Computed values

Compound, Functional, Remark, Result
junction between In0.625Ga0.375As0.125P0.875 and In0.5Al0.375Ga0.125As grown on In0.625Al0.375As(001), HSE06+SOC, -, conduction-band edge of In0.5Al0.375Ga0.125As above that of In0.625Ga0.375As0.125P0.875 0.0180 eV; valence-band edge of In0.625Ga0.375As0.125P0.875 above that of In0.5Al0.375Ga0.125As -0.0344 eV; calculated bandgap of In0.625Ga0.375As0.125P0.875 1.13 eV; calculated bandgap of In0.5Al0.375Ga0.125As 1.12 eV
junction between Al0.9375In0.0625N and Ga0.375Al0.625N grown on Ga0.375Al0.625N(10−10), HSE06+SOC, -, conduction-band edge of Ga0.375Al0.625N above that of Al0.9375In0.0625N -0.136 eV; calculated bandgap of Al0.9375In0.0625N 4.89 eV; calculated bandgap of Ga0.375Al0.625N 4.62 eV
junction between Ga0.6875Al0.3125As and Al0.3125Ga0.6875As0.8125P0.1875 grown on GaAs(001), HSE06+SOC, -, conduction-band edge of Al0.3125Ga0.6875As0.8125P0.1875 above that of Ga0.6875Al0.3125As 0.0848 eV; valence-band edge of Ga0.6875Al0.3125As above that of Al0.3125Ga0.6875As0.8125P0.1875 0.0618 eV; calculated bandgap of Ga0.6875Al0.3125As 1.72 eV; calculated bandgap of Al0.3125Ga0.6875As0.8125P0.1875 1.86 eV
junction between In0.4375Al0.5625As0.375Sb0.625 and In0.0625Al0.9375As0.3125Sb0.6875 grown on InAs0.6875Sb0.3125(001), HSE06+SOC, -, conduction-band edge of In0.0625Al0.9375As0.3125Sb0.6875 above that of In0.4375Al0.5625As0.375Sb0.625 0.193 eV; valence-band edge of In0.4375Al0.5625As0.375Sb0.625 above that of In0.0625Al0.9375As0.3125Sb0.6875 0.0422 eV; calculated bandgap of In0.4375Al0.5625As0.375Sb0.625 0.953 eV; calculated bandgap of In0.0625Al0.9375As0.3125Sb0.6875 1.19 eV
CdS/CdSe on CdS0.5Se0.5(001), HSE06+SOC, -, conduction-band edge of CdSe above that of CdS -0.137 eV; valence-band edge of CdS above that of CdSe -0.510 eV; calculated bandgap of CdS 2.00 eV; calculated bandgap of CdSe 1.35 eV
junction between Ga0.1875In0.8125P and GaSb0.6875As0.3125 grown on InP(110), HSE06+SOC, -, conduction-band edge of GaSb0.6875As0.3125 above that of Ga0.1875In0.8125P 0.363 eV; valence-band edge of Ga0.1875In0.8125P above that of GaSb0.6875As0.3125 -0.980 eV; calculated bandgap of Ga0.1875In0.8125P 1.31 eV; calculated bandgap of GaSb0.6875As0.3125 0.693 eV
Zn0.125Cd0.875Se/Zn0.0625Cd0.9375Se on Zn0.25Cd0.75Se(001), HSE06+SOC, -, conduction-band edge of Zn0.0625Cd0.9375Se above that of Zn0.125Cd0.875Se -0.0407 eV; valence-band edge of Zn0.125Cd0.875Se above that of Zn0.0625Cd0.9375Se -0.00434 eV; calculated bandgap of Zn0.125Cd0.875Se 1.44 eV; calculated bandgap of Zn0.0625Cd0.9375Se 1.39 eV
junction between Al0.75In0.25N and AlN grown on Al0.0625Ga0.9375N(0001), HSE06+SOC, -, conduction-band edge of AlN above that of Al0.75In0.25N 1.26 eV; calculated bandgap of Al0.75In0.25N 3.57 eV; calculated bandgap of AlN 5.11 eV
junction between Al0.8125In0.1875N and Ga0.9375Al0.0625N grown on GaN(0001), HSE06+SOC, -, conduction-band edge of Ga0.9375Al0.0625N above that of Al0.8125In0.1875N -0.234 eV; calculated bandgap of Al0.8125In0.1875N 3.67 eV; calculated bandgap of Ga0.9375Al0.0625N 3.35 eV
junction between Pb0.5Ba0.5SnO3 and BaSnO3 grown on SrHfO3(001), a dielectric-dependent hybrid+SOC, this method failed a lab check: barrier for electrons, conduction-band edge of BaSnO3 above that of Pb0.5Ba0.5SnO3 -0.261 eV
junction between InSb0.8125As0.1875 and InSb0.6875As0.3125 grown on InP0.125Sb0.875(001), HSE06+SOC, a layer has next to no gap, conduction-band edge of InSb0.6875As0.3125 above that of InSb0.8125As0.1875 -0.123 eV; valence-band edge of InSb0.8125As0.1875 above that of InSb0.6875As0.3125 0.0147 eV; calculated bandgap of InSb0.8125As0.1875 -0.0218 eV; calculated bandgap of InSb0.6875As0.3125 -0.130 eV
junction between Ga0.6875Al0.3125N and AlN grown on Al0.4375Ga0.5625N(0001), HSE06+SOC, -, conduction-band edge of AlN above that of Ga0.6875Al0.3125N 1.02 eV; calculated bandgap of Ga0.6875Al0.3125N 3.90 eV; calculated bandgap of AlN 5.32 eV